[one-shot HSE06 on r2SCAN+rVV10 orbitals and geometries] substrate-free ZrO2 film 6 cation layers thick, cut parallel to the (001) plane of the monoclinic P21/c crystal, double-sided HCl adsorption, 2 per side per 27 Å² cell (remark: not checked against measurements; sensitive to the arrangement of H; the k-mesh can miss a band edge): electron affinity E_vac − EC (bulk EC, avg. of both faces) = 4.42 eV
[r2SCAN+rVV10] free-standing Hf0.5Zr0.5O2 slab (parent phase: tetragonal P42/nmc, orientation: (112), cation layers: 8), indices for lattice parameters 3.6, 3.6 and 5.2 Å, cation planes alternately Hf and Zr, ε_biaxial = -1.5%, pristine surfaces (remark: not checked against measurements; the k-mesh can miss a band edge): EA (bulk band edge, higher-vacuum-level surface) = 2.42 eV, electron affinity E_vac − EC (bulk EC, lower of the two faces' vacuum levels) = 2.36 eV
[one-shot HSE06 on r2SCAN+rVV10 orbitals and geometries] freestanding (011)-oriented HfO2 thin film 8 cation layers thick, cut from the ferroelectric orthorhombic Pca2_1 phase, biaxially strained by -3%, bare surfaces, polar axis [001] (remark: not checked against measurements; it may have no barrier to the lower form; only metastable; the k-mesh can miss a band edge): electron affinity of the P+ face measured from the bulk EC = 1.16 eV, bulk-referenced electron affinity (negative polarization face) = 2.68 eV